Simulation summary

Crystal & Theory & Remark & Refractive index at 633 nm \\
\hline
melt-quenched amorphous BCNH (atomic ratio B:C:N:H = 18:14:18:50, density 2.080 g/cm³) & r²SCAN with HSE06's shift & a learned potential made the glass; this method failed a lab check: refractive index & 1.998 \\
melt-quenched amorphous SiBNH (atomic ratio Si:B:N:H = 20:15:30:35, density 1.552 g/cm³) & r²SCAN with HSE06's shift & a learned potential made the glass; this method failed a lab check: refractive index & 1.688 \\
melt-quenched amorphous Si–N–O–H (30 at.% Si, 23 at.% N, 10 at.% O and 37 at.% H, density 2.432 g/cm³) & r²SCAN with HSE06's shift & a learned potential made the glass; this method failed a lab check: refractive index & 1.912 \\
melt-quenched amorphous Si–C–O–H (15 at.% Si, 25 at.% C, 10 at.% O and 50 at.% H, density 1.944 g/cm³) & r²SCAN with HSE06's shift & a learned potential made the glass; this method failed a lab check: refractive index & 1.825 \\